DFT results

Crystal	Symmetry	Case	Theory	Remark	Result
lone Si adatom on TiN(111) with a complete NH adlayer where the next N atoms would sit	-	-	r2SCAN+rVV10	an idealized termination	d_min(adatom–N) at the saddle point of the lowest-energy hopping path 1.79 Å; transition-state height above the clean surface's topmost atom, for the lowest-barrier hop 0.33 Å; Bader charge in the transition state (TS) of the easiest hop 1.50 e; adatom local spin magnetic moment, magnitude, by Hirshfeld analysis at the saddle of the minimum-barrier hop 0.00 μ_B
Si-terminated NiSi₂(111) with an adlayer of Ni atoms	-	1.15 nm² cell	RPBE//rev-vdW-DF2	not checked against measurements; lies above a mixture of thinner and denser layers in rev-vdW-DF2	mean formation energy per adsorbate at 5.2 per nm², against Ni(s) -0.28 eV
diamond cubic Si	Fd-3m	As on Si's site next to As on Si's site, charge 0	r2SCAN	such values missed their lab check; one k-point can split like atoms by about 0.3 eV; the frozen core may make Si's shifts 10 to 20% too large	initial-state Si 2p BE shift vs. the perfect crystal (avg. of 3 atoms, 2.7 Å from defect center) 0.28 eV; initial-state Si 2p BE shift vs. the perfect crystal (avg. of 3 atoms, 3.6 Å from defect center) 0.28 eV; average initial-state Si 2p core-level shift (CLS, binding-energy scale) from pristine bulk for 3 atoms in the shell 4.3 Å from the defect center, lower in value of the shell's 2 environments -0.06 eV; mean Si 2p BE shift vs. defect-free bulk in the initial-state approximation (2 atoms 4.3 Å from the defect centre, higher-valued of 2 groups at this distance) 0.05 eV; initial-state Si 2p BE shift vs. the perfect crystal (avg. of 3 atoms, 4.9 Å from defect center) -0.01 eV; initial-state Si 2p BE shift vs. the perfect crystal (avg. of 2 atoms, 6.3 Å from defect center) -0.15 eV
tantalum nitride (TaN)	Fm3̄m	in tension along [100], other stresses relaxed	r2SCAN	in r2SCAN the structure is unstable, or nearly so, even before it's strained	shortest Ta–N bond length at peak stress among bonds present in the unstrained crystal 2.15 Å; d_max(Ta–N) at peak stress over pairs that are neighbors at zero strain 2.45 Å
α-cristobalite SiO₂(101) with a single-silanol density of 4.9 nm⁻²	-	band of the Hf-Cl stretch of Cl bonded to Hf (one mode per cell) at the reacting site after the step O-HfCl3* + H2O → O-HfCl2(OH)* + HCl (earlier: HfCl4 binds at O-H and loses Cl as HCl), 1.6 nm² cell	rev-vdW-DF2	such values missed their lab check in r2SCAN+rVV10; the product may have lower forms; less sure, as it couples to atoms that were held	harmonic wavenumber 363 cm^-1
initially bare Ir(111), after adsorbing 15.7 Cl per nm²	-	reaction Cl(g) → Cl(surface), 0.76 nm² cell	r2SCAN+rVV10	this method missed its lab check; a rebuilt layer, which a real surface needn't reach	cumulative average reaction energy up to this coverage, starting from zero -2.56 eV
gas-phase dissociative electron attachment e⁻ + FeCp2 → FeCp⁻ + Cp	-	-	ωB97M-V//ωB97X-D3(BJ)	not checked against measurements	thermochemical threshold at 0 K 3.39 eV
Et2S adsorbed on bare Cu(111)	-	coverage 1.14 per nm², intact	r2SCAN+rVV10	-	shortest bond from adsorbate S to surface Cu 2.29 Å; maximum adsorption-induced S–C bond length change 0.020 Å
NF3 adsorbed on hydroxylated bixbyite Y2O3(111), with 3.1 bridging OH per nm²	-	coverage 0.52 per nm², reacted: split into NO (with O from the surface, on O and Y) and 3 × F (on Y), 3 F-N bonds opened	r2SCAN+rVV10	not checked against measurements; other products may be lower	adsorption energy of the reacted state relative to the gas-phase molecule (negative if exothermic) -6.78 eV
S substituting for Cu at the metastable form of the Σ5 (310)[001] symmetric tilt grain boundary in θ-CuAl2	-	most stable site, one solute atom per 0.91 nm²	r2SCAN	-	solute-to-nearest-Al distance for the S solute 2.37 Å; Voronoi volume VV of solute S 18.1 Å3
freestanding (011)-oriented HfO₂ thin film 8 cation layers thick, cut from the ferroelectric orthorhombic Pca2_1 phase	-	polar axis c, with 1 × (O added as a peroxide) on each face per 37 Å² cell	r2SCAN+rVV10	not checked against measurements; it may have no barrier to the lower form; only metastable	mean cation–O bond length for 3-coordinate O on the negatively polarized surface 2.12 Å; average Bader charge of O bonded to 3 cations at the negative polar face -1.31 e; mean bond length of peroxide O bound to 2 cations (at the polarization's negative face) 2.18 Å; mean Bader charge of peroxide O bound to 2 cations (at the polarization's negative face) -0.68 e
gas-phase Mo(CO)₂ fragmentation yielding Mo(CO) and CO	-	-	CCSD(T)//ωB97X-D3(BJ)	not checked against measurements; a ground state's spin is unsure	D_0 1.74 eV
amorphous phase of In-Ga-Zn-O with 3:1:2 cation stoichiometry	-	Zn atom (bonded to 5 O; to 4 O without the defect; 2.76 Å from the defect) at an O vacancy (charge +2; the missing O was bonded to 3 In and 1 Zn; nearest metals In at 2.4 Å, In at 2.5 Å, In at 2.6 Å, Zn at 2.8 Å and In at 3.5 Å)	HSE06 on r2SCAN geometries	such values missed their lab check; a learned potential made the glass	⁶⁷Zn NQCC (C_Q) -22.3 MHz
amorphous phase of In-Ga-Zn-O with 2:2:1 cation stoichiometry	-	O atom (bonded to 2 In, 1 Ga and 1 Zn; 2.77 Å from the defect) at interstitial H (charge -1; as H on metal; nearest metals In at 1.8 Å, In at 2.0 Å, Ga at 2.8 Å, In at 3.1 Å and Zn at 3.2 Å)	r2SCAN	such values missed their lab check; a learned potential made the glass; usually not the lowest form at this charge	nuclear quadrupole coupling constant C_Q of ¹⁷O 3.23 MHz; ηQ 0.86
wurtzite-type GaN with beryllium substituted on 4.17% and tin on 4.17% of the cation sites	-	stress-free, one quasi-random Ga44Be2Sn2N48 cell	r2SCAN	not checked against measurements	static relative permittivity εr normal to c at constant strain 9.85; clamped static relative permittivity along the c axis 10.91
gaseous AsH(iPr)⁻	-	singlet, anion of: hydrido(isopropyl)arsenic	ωB97X-D3(BJ)	-	As(center)–H(ligand) distance 1.539 Å; As(center)–C(ligand) distance 2.007 Å; C–As–H valence angle 93 degrees
LiNbO3	R3c	LiNbO3-type structure, in tension along [0001], other stresses relaxed	r2SCAN	past the first instability in r2SCAN	true stress σ at a tensile strain of 12.5% 21.4 GPa; true stress σ at a tensile strain of 15% 23.9 GPa; true stress σ at a tensile strain of 17.5% 25.4 GPa; true stress σ at a tensile strain of 20% 26.0 GPa; true stress σ at a tensile strain of 22.5% 25.8 GPa; true stress σ at a tensile strain of 25% 25.5 GPa
Y substituting for S in free-standing monolayer 2H-WS₂	-	-	HSE06	such sites, shapes and spins missed their lab check	distance from Y to the nearest W atom, charge state q = -1 2.90 Å; Bader charge on Y (q = -1) 1.50 e
InP (F-43m) with Ge on 3.7% of the P sites (7.3×10²⁰ cm⁻³)	-	periodic array of neutral dopants, at the undoped r2SCAN+rVV10 lattice, no spin-orbit coupling	LAK on r2SCAN geometries	not checked against measurements; its carriers are neither clearly free nor bound; the valence band edge is ill-defined	calculated average energy above Ev of the dopant-induced gap band in the majority-spin channel 0.08 eV; calculated lowest energy of the dopant-induced majority-spin band in the gap, referenced to the top of the valence band -0.04 eV; calculated upper edge of the majority-spin impurity band in the gap, measured from the valence band maximum 0.26 eV; filling fraction of the dopant-induced majority-spin band in the gap 70 %; Ge character of the majority-spin in-gap impurity band 18 %; in-gap IB weight on the NN atoms of Ge (majority spin, ↑) 18 %
uncovered TiN(100) vs. amorphous Si₃N₄ functionalized with NH₂ at 4.3/nm² and NH at 4.3/nm²	-	initial uptake of (1-ethyl-1,4-cyclohexadiene)(ethylbenzene)ruthenium after the inhibitor aniline (100 Pa; a layer with a one-molecule gap in each cell wherever it stays), precursor at 10 Pa	transition-state theory on optB88-vdW//r2SCAN+rVV10 (no better than guessing on published processes)	r2SCAN+rVV10 missed its lab check on sticking probabilities; first steps on ideal surfaces, not a film's selectivity; one patch of a glass that a learned potential made; the limits are for a further step that takes 1 s or no time; the slab has a lower form; this approach missed its lab check on selectivity; uptake on Si3N4 is rough; uptake on TiN(100) is rough	lower-bound log₁₀ uptake-rate ratio, TiN(100)/Si₃N₄, at 150 °C -10.4; lower-bound log₁₀ uptake-rate ratio, TiN(100)/Si₃N₄, at 250 °C -8.1; lower-bound log₁₀ uptake-rate ratio, TiN(100)/Si₃N₄, at 350 °C -6.6; upper end of the estimated range of log10 of the TiN(100)-to-Si₃N₄ uptake rate ratio at 150 °C -3.8; upper end of the estimated range of log10 of the TiN(100)-to-Si₃N₄ uptake rate ratio at 250 °C -4.3; upper end of the estimated range of log10 of the TiN(100)-to-Si₃N₄ uptake rate ratio at 350 °C -4.5
wurtzite-type AlN with gallium substituted on 4.17% and lutetium on 4.17% of the cation sites	-	stress-free, one quasi-random Al44Ga2Lu2N48 cell	r2SCAN+rVV10	not checked against measurements	a-axis lattice parameter 3.132 Å; unit-cell parameter c 5.005 Å
tetragonal (P42/nmc) HfO2 with Ce on 12.5% of the cation sites	-	clamped to the polar phase's (001) plane at 0% biaxial strain, in its own lowest orientation, one quasi-random Hf28Ce4O64 cell	LDA	the same calculation in r2SCAN+rVV10 missed its lab check; the tetragonal cell is distorted, and is tetragonal only on average	average clamped static dielectric constant 39.6; out-of-plane static dielectric constant (constant strain, c axis in plane) 41.3; smallest principal component of the clamped static dielectric tensor 23.0; intermediate principal value of the clamped static dielectric tensor 37.5; highest principal static k value at fixed strain 58.4
gamma-ZrH	-	-	rev-vdW-DF2	not checked against measurements	formation energy from the elements -0.45 eV atom⁻¹
C₂H₄/RhSi(011) (MnP-type, Si-terminated, axes b < a < c)	-	-	detailed balance with unit sticking on RPBE//rev-vdW-DF2	the same calculation in rev-vdW-DF2 missed its lab check on binding energies	log10(k_des/s⁻¹) at 200 °C 12.0; log10(k_des/s⁻¹) at 300 °C 12.9; log10(k_des/s⁻¹) at 400 °C 13.4
4H-SiC	P63mc	interstitial Ag, net spin 1 μB at charge 0 and 0 μB at charge -1, in a metastable form at charge -1	HISS	one charge is never the lowest (negative U); such values missed their lab check	reorganisation energy λ for q = 0, starting at the q = -1 equilibrium geometry 0.55 eV; mean number of phonons emitted (Huang–Rhys factor) on relaxing in charge state 0 from the charge -1 geometry 12; accepting-mode phonon energy ħΩ for charge state 0, along the 0/-1 configuration coordinate 40 meV; reorganisation energy λ for q = -1, starting at the q = 0 equilibrium geometry 0.51 eV; mean number of phonons emitted (Huang–Rhys factor) on relaxing in charge state -1 from the charge 0 geometry 11; accepting-mode phonon energy ħΩ for charge state -1, along the 0/-1 configuration coordinate 42 meV
gaseous Si(vinyl)Cl2	-	name: dichloro(vinyl)silicon	ωB97M-V//ωB97X-D3(BJ)	-	proportion of Si 3p character in the vertically ionised molecular orbital 42 %; proportion of Cl 3p character in the vertically ionised molecular orbital 21 %; proportion of Si 3s character in the vertically ionised molecular orbital 18 %; proportion of C 2p character in the vertically ionised molecular orbital 12 %; proportion of the orbital vacated on vertical ionisation lying outside the occupied shells of the free atoms 4 %; RMS radius of the orbital vacated by vertical ionization 1.9 Å
the reaction MoF4* → MoF3* + F* on Mo(110)	-	-	RPBE//rev-vdW-DF2	this method puts whole depositions too far uphill	ΔEr (each adsorbed species calculated separately) -0.23 eV
S segregant at the N-terminated Mo(110)/TiN(111) coincidence interface	-	one solute atom per 0.98 nm², matched at 14:13 surface cells, rotated by 0.8°, TiN strained by 0.2% and -2.7%	r2SCAN	not checked against measurements; an idealized interface, with no sites tried inside the TiN	segregation energy at the preferred site with respect to the substitutional position in bulk Mo (negative = exothermic) -1.03 eV
isolated slab with 6 metal-atom layers built from bulk P42/nmc Hf₀.₅Zr₀.₅O₂ in the (001) orientation	-	indexed on a 3.6 × 3.6 × 5.2 Å cell, Hf and Zr in alternate planes, with 2 × (O replaced by NH) on each face per 26 Å² cell	one-shot HSE06 on r2SCAN+rVV10 orbitals and geometries	not checked against measurements; it may have no barrier to the lower form; sensitive to the arrangement of H; only metastable	change in ionization potential relative to the bare film (from the bulk VBM, averaged over both surfaces) -1.82 eV
gaseous MoF5(NHMe)	-	name: pentafluoro(methylamido)molybdenum	ωB97M-V//ωB97X-D3(BJ)	the ion is at best metastable	energy of the relaxed cation relative to the cation at the neutral geometry -1.12 eV
otherwise H-covered GaN(0001), with one Sc atom in the nearest like top site that isn't bonded to the site	-	reaction CH3* + H* → CH4(g) (recombinative desorption) at two neighbouring top atoms (Ga-CH3 and Ga-H), H on three top atoms in four, 1.05 nm² cell	r2SCAN+rVV10	not checked against measurements; the surface rearranged as it relaxed	net reaction energy to the desorbed, separated products 3.17 eV; reaction energy with products still adsorbed 3.08 eV; ΔE_des of the gaseous product 0.08 eV
non-crystalline InGaZnO₄	-	reaction Ga-O + H2 → Ga-H + H-O of one molecule with one Ga-O bond, mean over 3 typical bonds	rev-vdW-DF2 on r2SCAN+rVV10 geometries	the same calculation in r2SCAN+rVV10 missed its lab check on reaction energies; a learned potential made the glass; the search is unsure in glasses with a metal; reducing the cations instead may be far more favourable; at some sites the attacked bond doesn't fully break	reaction energy ΔE referenced to the isolated molecule and the bare glass, negative if favorable 0.99 eV